1. BiMn2SbO6 (space group R3), substitutional Cd on the Mn site (CdMn) (site 1 of 2), substituted fraction x = 1/6: PBE net spin moment of the cell 19 μB, largest spin moment on one atom 3.870 μB
2. GaAlO3 (space group R-3), substitutional Pb on the Ga site (PbGa), substituted fraction x = 1/8: PBEsol net spin moment of the cell 0.925 μB, largest spin moment on one atom 0.246 μB
3. ordered In0.25Ga0.75N (space group P3m1), neutral vacancy on the Ga sublattice (VGa) (site 2 of 3), calculated in a cell of 32 atoms: PBEsol (remark: doubtful: the moment doesn't fit the electron count, so bands are partly filled on this k-mesh) net spin moment of the cell 2.438 μB, largest spin moment on one atom 0.472 μB
4. Ga4TeSe2S (space group P3m1), substitutional P on the Se site (PSe) (site 1 of 2), substituted fraction x = 1/8: r2SCAN+D3(BJ) (remark: doubtful) net spin moment of the cell 0.335 μB, largest spin moment on one atom 0.044 μB
5. ThO2 (space group Fm-3m), F substituting for O, 1 in 16: rev-vdW-DF2 net spin moment of the cell 0.999 μB, largest spin moment on one atom 0.069 μB
6. ZrSnSe4 (space group P-3m1), substitutional In on the Sn site (InSn), substituted fraction x = 1/4: r2SCAN+D3(BJ) (remark: doubtful: the moment doesn't fit the electron count, so bands are partly filled on this k-mesh) net spin moment of the cell 0.846 μB, largest spin moment on one atom 0.095 μB
7. LiCuAl10O16 (space group P2/m), substitutional Zn on the Al site (ZnAl) (site 4 of 5), substituted fraction x = 1/10: PBE+D3(BJ) net spin moment of the cell 1 μB, largest spin moment on one atom 0.622 μB
8. GeSiN2O (space group Cm), substitutional Al on the Si site (AlSi), with 16.7% aluminum: PBE+D3(BJ) net spin moment of the cell 0.993 μB, largest spin moment on one atom 0.160 μB
9. Rb4HCl3 (space group P4/mmm), Se substituting for Cl (site 1 of 2), 1 in 12: PBE+D3(BJ) net spin moment of the cell 1.001 μB, largest spin moment on one atom 0.313 μB
10. Rb2ZnNiCl6 (space group P-3), neutral Cl vacancy, 30-atom cell: SCAN net spin moment of the cell 5 μB, largest spin moment on one atom 1.569 μB
11. cadmium(II) iodide, substitutional Tl on the Cd site (TlCd) in a sheet, substituted fraction x = 1/12: BLYP+D3(BJ) net spin moment of the cell 0.972 μB, largest spin moment on one atom 0.194 μB
12. cubic perovskite KNiF3 (space group Pm-3m), O substituting for F, 16.7% O: WC (remark: not the ground state; doubtful: the moment doesn't fit the electron count, so bands are partly filled on this k-mesh) net spin moment of the cell 3.713 μB, largest spin moment on one atom 1.344 μB
13. MgAl7P8 (space group P-4m2), dopants on mutually distant sites: SCAN (remark: doubtful: the moment doesn't fit the electron count, so bands are partly filled on this k-mesh) net spin moment of the cell 0.889 μB, largest spin moment on one atom 0.049 μB
14. wurtzite gallium(III) nitride, neutral vacancy on the N sublattice (VN), biaxial ε_∥ = +2% on (0001), 36 atoms/cell: HSE06 (remark: doubtful) net spin moment of the cell 0.250 μB, largest spin moment on one atom 0.010 μB
15. SnGeS3Se (space group P1), substitutional As on the S site (AsS) (site 1 of 3), substituted fraction x = 1/18: PBEsol net spin moment of the cell 1 μB, largest spin moment on one atom 0.267 μB
16. Mg2TiGeO6 (space group R3), neutral Cu interstitial, 40-atom cell: mBJ net spin moment of the cell 1 μB, largest spin moment on one atom 0.612 μB
17. In3GaSe3S (space group P3m1), substitutional P on the Se site (PSe) (site 2 of 3), substituted fraction x = 1/12: PBE0 (remark: doubtful) net spin moment of the cell 0.500 μB, largest spin moment on one atom 0.149 μB
18. Cs3La3Si2I4 (space group Cc), neutral vacancy on the I sublattice (VI) (site 2 of 4), calculated in a cell of 24 atoms: PBE net spin moment of the cell 1 μB, largest spin moment on one atom 0.087 μB
19. Mo2Se3Te (space group Pmn21), V substituting for Mo (next to 3 Se and 3 Te), 1 in 8: PBE+D3(BJ) (remark: doubtful: the moment doesn't fit the electron count, so bands are partly filled on this k-mesh) net spin moment of the cell 0.502 μB, largest spin moment on one atom 0.183 μB
20. Sr2H3I (space group P-3m1), neutral vacancy on the I sublattice (VI), calculated in a cell of 24 atoms: PBEsol net spin moment of the cell 0.986 μB, largest spin moment on one atom 0.015 μB
21. rhombohedral BFO (space group R3c), neutral vacancy on the Fe sublattice (VFe), calculated in a cell of 30 atoms: PBE net spin moment of the cell 0.000 μB, largest spin moment on one atom 3.548 μB
22. Cu2O (space group Pn-3m), Mn substituting for Cu, 1 in 32: r2SCAN (remark: doubtful: the moment doesn't fit the electron count, so bands are partly filled on this k-mesh) net spin moment of the cell 4.25 μB, largest spin moment on one atom 3.474 μB
23. HfZrTi2O8 (space group Cmm2), substitutional Bi on the Hf site (BiHf), substituted fraction x = 1/4: r2SCAN net spin moment of the cell 1 μB, largest spin moment on one atom 0.116 μB
24. Sr3CuFe2O6 (space group P4/mmm), neutral O self-interstitial (O_i), calculated in a cell of 48 atoms: revPBE (remark: doubtful) net spin moment of the cell 26.97 μB